substitutional Al_Hf in the a-HfO2-based stack between TiN(001) electrodes, O excess 5.2 nm⁻², 3.1 Å from the electrode's outer plane at interface 1, in the amorphous HfO2, at a site bonded to 1 N + 7 O, 8.6×10¹³ per cm² by LAK (remark: one site in one model; the defect moves or rebonds away from this site; includes a wider rearrangement of the stack; only its sign was checked against measurements) => shift of the electron barrier (positive if the effective work function rises) 0.08 eV
interstitial F in a stack of monoclinic ZrO2(010) between TiN(001) electrodes, 1.9 Å from the electrode's outer plane at interface 1, 9.2×10¹³ per cm² by HSE06 (remark: one site in one model; the defect moves or rebonds away from this site; only its sign was checked against measurements) => shift of the electron barrier (positive if the effective work function rises) 0.09 eV
an O vacancy in a stack of monoclinic HfO2(001) between TaN(001) electrodes, 2.0 Å from the electrode's outer plane at interface 1, at a site bonded to 2 Hf + 1 Ta, 7.5×10¹³ per cm² by r²SCAN (remark: one site in one model; the defect moves or rebonds away from this site; only its sign was checked against measurements) => shift of the electron barrier (positive if the effective work function rises) 0.06 eV
N_O in orthorhombic Hf0.5Zr0.5O2 between TiN(111) electrodes with 5.6 extra O per nm², 1.3 Å from the electrode's outer plane at interface 2, at a site bonded to 3 Ti + 1 Zr, 6.3×10¹³ per cm² by LAK (remark: one site in one model; the oxide holds a little charge at the Fermi level; only its sign was checked against measurements) => shift of the electron barrier (positive if the effective work function rises) 0.07 eV